Simulation summary

Calculations on a complex of a N vacancy and Y substituting for Al (V(N)–Y(Al)) in wurtzite aluminium nitride (charge +2, spin 1/2, about Cs symmetry, nucleus: N with 4 Al at 1.85 to 1.94 Å, 1.85 Å from the atom with the most spin, mean of 2 alike) with PBEsol on HSE06 geometries yield an isotropic ¹⁴N hfcc of 5.21 MHz, a ¹⁴N anisotropic hyperfine constant b (A∥ = a + 2b) of 0.85 MHz, a C_Q(¹⁴N) of 0.66 MHz and an integrated spin magnetization in the atom's Voronoi volume of 0.018 electrons.
With r2SCAN on HSE06 geometries, we obtain for a complex of Fe substituting for Ga and B substituting for Ga (Fe(Ga)–B(Ga)) in wurtzite gallium mononitride (P63mc, #186) (charge -1, spin 2, about C1 symmetry, nucleus: N with 3 Ga at 1.91 Å and 1 Fe at 2.06 Å, 2.06 Å from the atom with the most spin) (remark: in a test radical the isotropic part was over 25% off the all-electron value) an isotropic ¹⁴N hfcc of 4.44 MHz and a ¹⁴N anisotropic hyperfine constant b (A∥ = a + 2b) of 0.69 MHz.